formula & symmetry & system & functional & remark & result & observed \\
\hline
orthorhombic Mg$_{5}$Pd$_{6}$Si & Cmmm, orthorhombic & (0 2 1) face, outermost layer half a plane of Mg, subsurface Pd & r²SCAN & - & direction-averaged surface stress (tensile positive) 1.8 N/m & - \\
hexagonal perovskite barium nickelate & - & point defect $\mathrm{N_{O}}$ & r2SCAN with HSE06 band edges & - & free-to-bound emission linewidth at 300 K (hole capture in charge state -1) 0.44 eV & - \\
orthorhombic Y$_{2}$TiO$_{5}$ & Pnma, orthorhombic & point defect $\mathrm{V_{O}}$, 4c site (0.27, 0.25, 0.38) & r2SCAN with HSE06 band edges & further charges may be stable & (2+/1+) level relative to the valence band maximum 3.60 eV; (2+/1+) level's depth below the conduction band minimum 1.59 eV; (1+/0) level relative to the valence band maximum 3.85 eV; (1+/0) level's depth below the conduction band minimum 1.34 eV & - \\
monoclinic Sr$_{5}$Ge$_{2}$N$_{6}$ & C2/c, monoclinic & point defect $\mathrm{Sm_{Sr}}$, on the 8f position with (x, y, z) = (0.16, 0.41, 0.72) & r2SCAN with HSE06 band edges & 4f levels left out & (1+/0) level relative to the valence band maximum 2.50 eV; (1+/0) level's depth below the conduction band minimum 0.01 eV & - \\
tetragonal CdZnGe$_{2}$P$_{4}$ & I-4, tetragonal & point defect $\mathrm{V_{P}}$, under the most favorable growth conditions for the defect & r2SCAN with HSE06 band edges & - & ΔE$_{f}$(q = -3) with the Fermi energy at the VBM 6.48 eV & - \\
monoclinic HZO & Pc, monoclinic & $\mathrm{Ga_{Hf}}$–$\mathrm{Ti_{Hf}}$ pair, atomically ordered alloy & HSE & - & binding energy of the complex (Fermi energy at mid-gap, > 0 is attractive) 0.19 eV; binding energy of the complex (neutral defects, > 0 is attractive) 0.29 eV & - \\
orthorhombic Rb$_{2}$Hg$_{3}$S$_{4}$ & Ibam, orthorhombic & point defect $\mathrm{S_{i}}$ & DD-RSH-CAM & - & (2+/0) level relative to the valence band maximum 1.39 eV; (2+/0) level's depth below the conduction band minimum 2.00 eV; (0/2-) level relative to the valence band maximum 3.00 eV; (0/2-) level's depth below the conduction band minimum 0.39 eV & - \\
GeAsS & Pnna & P on S's site & r2SCAN+rVV10 with HSE06 band edges & - & no. of unpaired electrons for defect charge +1 0.00; no. of unpaired electrons for defect charge 0 1; no. of unpaired electrons for defect charge -1 0.00 & - \\
C & Fd-3m & (111) surface, ending in C over C & r²SCAN & - & surface energy γ 6.17 J/m^2 & surface energy = 5.5 J/m² (diamond, single crystal, (111) face, cleavage energy, natural diamond) \\
hexagonal Cs$_{3}$In$_{2}$Br$_{9}$ & P6$_{3}$/mmc, hexagonal & (10-11) face, outermost layer Br (out of CsBr), subsurface Cs (out of CsBr) and Cs$_{2}$Br$_{6}$ & r2SCAN+rVV10 & - & filled surface-state position with respect to the VB maximum 0.22 eV; direction-averaged surface stress (tensile positive) 0.0 N/m & - \\
α-quartz silicon dioxide & P3$_{2}$21, trigonal & $\mathrm{Zr_{Si}}$–$\mathrm{V_{Si}}$ pair & PBE0 & Zr_Si–v_Si(-2) can rearrange into a lower defect; Zr_Si–v_Si(-2) may not be converged; Zr_Si–v_Si(-4) can rearrange into a lower defect; Zr_Si–v_Si(-4) has rearranged away from the named sites; Zr_Si–v_Si(-4) may not be converged; Zr_Si–v_Si can rearrange into a lower defect & (2-/4-) level relative to the valence band maximum 6.34 eV & - \\
tetragonal BaSm$_{2}$PtO$_{5}$ & P4/mbm, tetragonal & point defect $\mathrm{V_{Pt}}$, under the most favorable growth conditions for the defect & r2SCAN with HSE06 band edges & further charges may be stable & defect formation energy at mid-gap 0.00 eV & - \\
monoclinic cesium diuranate & C2/m, monoclinic & (0 1 0) face, outermost layer Cs$_{2}$U$_{2}$O$_{7}$, subsurface Cs$_{2}$U$_{2}$O$_{7}$ & r²SCAN & - & outward relaxation of surface Cs atoms relative to the slab center -0.20 angstrom; outward relaxation of surface U atoms relative to the slab center -0.08 angstrom & - \\
rhombohedral SrCaF$_{4}$ & R-3m, rhombohedral & point defect $\mathrm{V_{F}}$, 6c site (0, 0, 0.13) & r2SCAN with HSE06 band edges & - & free-to-bound emission linewidth at 300 K (hole capture in charge state 0) 0.77 eV & - \\
sinoite (disilicon dinitride oxide) & - & $\mathrm{Al_{Si}}$–$\mathrm{H_{i}}$ pair & r²SCAN & - & metastable (0/1-) level relative to the valence band maximum 4.78 eV; metastable (1-/2-) level relative to the valence band maximum 3.30 eV & - \\
Ba(OH)I & Pnma & (101) surface, ending in I over H, from the bulk band edges & HSE & - & CBM depth below vacuum 1.30 eV & - \\
hexagonal WRu$_{3}$ & P6$_{3}$/mmc, hexagonal & (10-10) face, outermost layer 2 Ru, subsurface WRu & r²SCAN & - & direction-averaged surface stress (tensile positive) 3.0 N/m & - \\
CaPtGe2 & Cmcm & (001) surface, ending in half a plane of CaGe2 over Ge & r²SCAN & - & workfunction 3.58 eV & - \\
BaYAgSe3 & Cmcm & Ba on Ag's site & r2SCAN+rVV10 with HSE06 band edges & - & (1+/0) level relative to the valence band maximum 2.03 eV; (1+/0) level's depth below the conduction band minimum 0.04 eV & - \\
LiGaCl4 & P21/c & (001) surface, ending in 2 Cl over Li & r²SCAN & - & surface energy γ 0.06 J/m^2 & - \\
zinc-blende SiGe & F-43m, cubic & $\mathrm{C_{Si}}$–$\mathrm{H_{i}}$ pair, atomically ordered alloy & r²SCAN & C_Si–H_i(-1) can rearrange into a lower defect; C_Si–H_i can rearrange into a lower defect; C_Si(0) can rearrange into a lower defect & binding energy of the complex (($\mathrm{C_{Si}}$-$\mathrm{H_{i}}$)′ from $\mathrm{C_{Si}}^{×}$ + $\mathrm{H_{i}}$′, > 0 is attractive) 0.82 eV & - \\
orthorhombic Ga$_{2}$AlN$_{3}$ & Imm2, orthorhombic & point defect $\mathrm{V_{Al}}$, under the most favorable growth conditions for the defect & r2SCAN with HSE06 band edges & - & ΔE$_{f}$(q = +3) with the Fermi energy at the VBM 4.42 eV; ΔE$_{f}$(q = +2) with the Fermi energy at the VBM 5.37 eV; ΔE$_{f}$(q = 0) with the Fermi energy at the VBM 7.06 eV; ΔE$_{f}$(q = -1) with the Fermi energy at the VBM 8.91 eV; ΔE$_{f}$(q = -2) with the Fermi energy at the VBM 11.10 eV; ΔE$_{f}$(q = -3) with the Fermi energy at the VBM 14.07 eV & - \\
orthorhombic YPdGa$_{2}$ & Cmcm, orthorhombic & (1 1 0) face, outermost layer Y, subsurface Pd & r²SCAN & - & outward relaxation of surface Y atoms relative to the slab center -0.23 angstrom & - \\
monoclinic Zn$_{2}$Ge$_{2}$AsP$_{3}$ & C2, monoclinic & (1 1 -1) face, outermost layer ZnGeAsP, subsurface ZnGeP$_{2}$, from the bulk band edges & r²SCAN & - & ionization potential (IP) 5.24 eV & - \\
Gd2MoTiO7 & I41/a & random alloy & HSE & - & calculated band gap E$_{g}$ 1.45 eV & - \\
C15 YFe$_{2}$ & - & (1 1 1) face, outermost layer Fe, subsurface Y and, on the other side, outermost layer Y, subsurface 3 Fe & r²SCAN & - & averaged surface energy E$_{surf}$ 1.52 J/m^2; half the trace of the mean surface stress tensor (tensile positive) 2.3 N/m & - \\
monoclinic nickel metaphosphate & C2/c, monoclinic & (0 0 1) face, outermost layer half a plane of O, subsurface half a plane of Ni, P, O, half a plane of O and O, from the bulk band edges & HSE & - & ionization potential (IP) 9.79 eV & - \\
alpha-Al2O3 & R-3c & Ga on Al's site next to interstitial Cu & HSE & shallow levels aren't counted & upper limit of the stable charge-state range 3 e & - \\
Pb$_{x}$La$_{1-x}$Se (x = 0.733) & Fm-3m, cubic & random mixed crystal & r2SCAN+rVV10 & The cell didn't keep the structure that is given, since its atoms moved up to 0.9 Å from their sites and it was strained by 5%, so its values are those of a distorted form & alloy formation energy relative to the end members 20.0 meV per atom; interaction parameter Ω 0.205 eV per shared site; ρ 7.42 g cm⁻³; departure of the cell volume from Vegard's law (positive if larger) 4.9 % & - \\
ZrO2 & - & Ru migration by the interstitial mechanism, monoclinic, charge +1, unpaired electrons: 1 & HSE & this method missed its lab check & energy barrier for diffusion within the (1 0 0) plane 3.03 eV & - \\
MgRh6As4 & P-6m2 & (10-10) surface, ending in Rh over 2 As & r²SCAN & - & workfunction 4.80 eV & - \\
monoclinic Ba$_{2}$MnO$_{3}$ & C2/c, monoclinic & (0 0 1) face, outermost layer O, subsurface Ba, from the bulk band edges & r2SCAN+U & - & CBM depth below vacuum 0.83 eV & - \\